monoclinic LiCe₂Ag₃S₆ (C2/m, monoclinic) was studied in r²SCAN shifted to the HSE06 gap, where its computed optical absorption onset relative to Eg equals 0.12 eV, its lowest photon energy with direct absorption coefficient α_dir ≥ 10 μm⁻¹ equals 1.58 eV, its direct contribution to the absorption coefficient at 589 nm equals 30 per μm and its photovoltaic efficiency limit of a 0.5 μm film from direct optical transitions equals 30.2 %. tetragonal MoRh₅In₄ (P4/mmm, tetragonal) was studied in DFT (r2SCAN), where its number of 4d electrons per molybdenum atom in filled states equals 5.0, its occupied Mo 4d band center relative to the Fermi level equals -2.69 eV, its number of 4d electrons per rhodium atom in filled states equals 8.4, its occupied Rh 4d band center relative to the Fermi level equals -2.53 eV, its number of 5s electrons per indium atom in filled states equals 0.9 and its occupied In 5s band center relative to the Fermi level equals -6.92 eV. Sr2GeTe4 (P21/m) was studied in r²SCAN+rVV10, where its mean net atomic charge of Sr from Bader analysis equals 1.51 e, its mean net atomic charge of Ge from Bader analysis equals 0.45 e and its mean net atomic charge of Te from Bader analysis equals -0.87 e. monoclinic CaFeP₄O₁₂ (C2/c, monoclinic) was studied in r²SCAN+U, where its electron density-of-states effective mass equals 25 m₀, its Nc at 300 K equals 3.2e+21 per cm³, its gap to the next-higher conduction band in the same spin channel equals 0.03 eV, its valence band DOS mass equals 28 m₀, its valence band effective density of states Nv at 300 K equals 3.7e+21 per cm³ and its VB1–VB2 splitting in the spin channel of the VBM equals 1.49 eV. orthorhombic Ba₂CaOsN₄ (Pmmn, orthorhombic) was studied in DFT (r2SCAN), where its mean Ba Bader volume equals 26.0 Å3, its mean Ca Bader volume equals 14.4 Å3, its mean Os Bader volume equals 16.3 Å3 and its mean N Bader volume equals 17.3 Å3. tetragonal Sr₃FeRhO₇ (I4mm, tetragonal) was studied in r²SCAN+U, where its mean net atomic charge of Sr from Bader analysis equals 1.61 e, its mean net atomic charge of Fe from Bader analysis equals 1.93 e, its mean net atomic charge of Rh from Bader analysis equals 1.72 e and its mean net atomic charge of O from Bader analysis equals -1.21 e. Within DFT (r2SCAN), tetragonal SrIrPdSn₂ (P4/nmm, tetragonal) is found to have a density of states at the Fermi energy including spin-orbit interaction of 0.35 per eV per atom. orthorhombic NaBa₂TcN₄ (Pmmn, orthorhombic) was studied in DFT (r2SCAN), where its computed electronic band gap equals 1.59 eV.